1. AgYSrSe3 in No. 63: DFT (PBEsol) bulk elastic modulus 50 GPa
2. W2MoB6 in No. 166: DFT (PBEsol) bulk elastic modulus 328 GPa
3. ordered BaZn0.5Cd0.5 in No. 123: PET-OMat-S (machine-learned potential) bulk elastic modulus 21 GPa
4. Ga2CdTi in No. 123: PET-OMat-S (machine-learned potential) bulk elastic modulus 83 GPa
5. MgLi2Br2Cl2 in No. 65: WC bulk elastic modulus 24 GPa
6. ordered Mg0.5Zn0.5Hf1.5Zr0.5 in No. 139: DFT (r2SCAN) bulk elastic modulus 89 GPa
7. Cd5HgS2Te4 in No. 156: PET-MAD-S 1.6 (machine-learned potential) bulk elastic modulus 43 GPa
8. Ti2ZnAl3 in R-3m: DFT (PBEsol) bulk elastic modulus 120 GPa